Computed values

1. O-for-Se substitution in a freestanding 1T-phase PtSe2 monolayer: r²SCAN+rVV10 with spin–orbit coupling (remark: such values missed their lab check) transition level above valence band (0/-1) 1.65 eV, transition level below conduction band (0/-1) -0.25 eV, transition level relative to the vacuum level (0/-1) -4.10 eV
2. IGZO (InGaZnO4) [No. 10], O vacancy neighboring an O vacancy, cation-ordered cell, pair of O sites: 2 Ga + 2 Zn neighbours, average bond length 1.99 Å, and 2 Ga + 2 Zn neighbours, average bond length 1.99 Å, M = 1 μB at charge +1, M = 0 μB at charge 0, metastable structure in charge state +1: r²SCAN (remark: one charge is never the lowest (negative U); this method missed its lab check) transition level above valence band (+1/0) 1.28 eV, transition level below conduction band (+1/0) 0.51 eV
3. alpha-GeTe [R3m], Re on Ge's site: r²SCAN+rVV10 with HSE06 band edges (remark: spin-orbit coupling matters here, and is left out; less sure for a partly filled d or f shell; a charge may not be stable; this method missed its lab check) transition level above valence band (+2/+1) 0.24 eV, transition level below conduction band (+2/+1) 0.48 eV, transition level above valence band (+1/0) 0.32 eV, transition level below conduction band (+1/0) 0.40 eV, transition level above valence band (0/-1) 0.49 eV, transition level below conduction band (0/-1) 0.23 eV
4. zinc-blende Ge0.5Si0.5, Cd dopant on a Si site: HSE (remark: may be too deep; a charge may not be stable; a less sure level) transition level above valence band (+1/0) 0.08 eV, transition level below conduction band (+1/0) 1.01 eV
5. Cr-for-Hf substitution in a freestanding 1T-phase HfSe2 monolayer: r²SCAN+rVV10 with spin–orbit coupling (remark: a shallow level, mostly set by the cell's size; depends on the cell's size; such values missed their lab check) transition level above valence band (0/-1) 0.18 eV, transition level below conduction band (0/-1) 0.60 eV, transition level relative to the vacuum level (0/-1) -5.54 eV
6. Bi interstitial in a-Si3N4, averaged over cells with only the lowest-energy site of each counted: DD-PBE0 on r²SCAN geometries (remark: not checked against measurements; a learned potential made the glass; the guest binds to a flaw of the glass in some cells) transition level above valence band (+3/+2) 1.86 eV, transition level above valence band (+2/+1) 2.08 eV, transition level above valence band (+1/-1) 2.88 eV
7. zinc-blende ZnSe, B dopant on a Se site: G0W0@r²SCAN + r²SCAN relaxation energies (remark: the host's gap may be too narrow; not converged with the cell's size; not checked against measurements) transition level above valence band (+1/0) 0.93 eV; vs experiment: ZnSe (F-43m): defect level below the conduction band = 25.6 meV (for B, donor)
8. hafnium silicate (HfSiO4) [No. 141], Si vacancy, spin state with total moment 1 μB for defect charge -1 and 2 μB for defect charge -2, metastable form of the defect at charge -1: HISS (remark: may be a broken-symmetry spin state; one charge is never the lowest (negative U); the spin is unsure; this method missed its lab check) transition level above valence band (-1/-2) 3.01 eV, transition level below conduction band (-1/-2) 5.20 eV
9. inverse spinel zinc orthostannate [No. 91], H dopant on an O site, 8d site, nearest neighbors 3 Zn + 1 Sn, mean bond length 2.04 Å: r²SCAN with HSE06 band edges + a hydrogenic model with r²SCAN's band mass (remark: the host's gap may be too narrow; this method missed its lab check) transition level above valence band (+1/0) 3.24 eV, transition level below conduction band (+1/0) 0.03 eV
10. wurtzite GaN [P63mc], Se on N's site: HSE06 + a hydrogenic model with r²SCAN's band mass (remark: the host's gap may be too narrow; this method missed its lab check) transition level above valence band (+1/0) 3.19 eV, transition level below conduction band (+1/0) 0.03 eV
11. monoclinic zirconium dioxide [No. 14], Co dopant on a Zr site, spin magnetic moments of 4 and 5 μB in charge states +1 and 0, respectively: HISS (remark: the same atoms are lower as another defect; the spin is unsure; the host itself traps this carrier about as well; this method missed its lab check) transition level above valence band (+1/0) 0.94 eV, transition level below conduction band (+1/0) 5.20 eV
12. rhombohedral YOF [R-3m], Ru on Y's site: DD-RSH-CAM (remark: less sure for a partly filled d or f shell; the host's gap may be too wide) transition level above valence band (+3/+2) 1.97 eV, transition level below conduction band (+3/+2) 6.55 eV, transition level above valence band (+2/+1) 2.95 eV, transition level below conduction band (+2/+1) 5.58 eV, transition level above valence band (+1/0) 3.57 eV, transition level below conduction band (+1/0) 4.96 eV